First-principles data

orthorhombic hafnium chromium nitride Hf₂CrN₃ (space group Fmmm) by rSCAN -> average DOS within approximately ±0.4 eV of the Fermi level 0.263 states/eV per atom, spin polarization near the Fermi level 14.84 %, maximum local spin moment 3.141 μB
hexagonal ScMnO₃, substitutional Y impurity at the Sc site (YSc) (site 1 of 2), 1 in 6 by DFT-PBEsol -> average DOS within approximately ±0.4 eV of the Fermi level 0.134 states/eV per atom, spin polarization near the Fermi level 2.09 %, total spin moment ms of the cell 23.1 μB, maximum local spin moment 3.489 μB
rhombohedral tantalum niobium carbide Ta₆NbC₇ (space group R-3m), substitutional Si impurity at the C site (SiC) (site 4 of 4), 14.3% Si by revTPSS -> average DOS within approximately ±0.4 eV of the Fermi level 0.415 states/eV per atom
hexagonal scandium aluminum arsenide ScAl₂As₃ (space group P-6m2) by DFT-PBEsol -> average DOS within approximately ±0.4 eV of the Fermi level 0.275 states/eV per atom
orthorhombic Zr₆CN₅ (space group Cmmm) by WC -> average DOS within approximately ±0.4 eV of the Fermi level 0.288 states/eV per atom
rhombohedral zirconium molybdenum carbide Zr₄MoC₅ (space group R-3m) by DFT-PBE -> average DOS within approximately ±0.4 eV of the Fermi level 0.259 states/eV per atom
trigonal Ta₃Nb₃C₂N (space group P3) by LAK -> average DOS within approximately ±0.4 eV of the Fermi level 0.321 states/eV per atom
RuNi (space group R-3m) by DFT (LDA) -> average DOS within approximately ±0.4 eV of the Fermi level 1.350 states/eV per atom
monoclinic hafnium titanium silicide HfTi₃Si₄ (space group Pm), substitutional W impurity at the Hf site (WHf), 1 in 4 by AM05 -> average DOS within approximately ±0.4 eV of the Fermi level 0.405 states/eV per atom
cubic molybdenum indium arsenide Mo₆InAs (space group Pm-3), substitutional Ga impurity at the In site (GaIn), 1 in 4 by DFT-PBEsol -> average DOS within approximately ±0.4 eV of the Fermi level 0.518 states/eV per atom
rhombohedral hafnium zirconium nitride Hf₄ZrN₅ (space group R-3m), neutral N vacancy (VN) (site 2 of 3), 40-atom cell by DFT-r2SCAN -> average DOS within approximately ±0.4 eV of the Fermi level 0.284 states/eV per atom
Heusler TiFe₂Sn, neutral Sn vacancy (VSn), 32-atom cell by DFT-r2SCAN -> average DOS within approximately ±0.4 eV of the Fermi level 0.582 states/eV per atom, spin polarization near the Fermi level -22.89 %, total spin moment ms of the cell 28.72 μB, maximum local spin moment 2.664 μB